* SrB2PtO6 (R-3), biaxially strained by -2.4% in the (0001) plane: mBJ hole mass (harmonic mean over directions) 3.140 m_e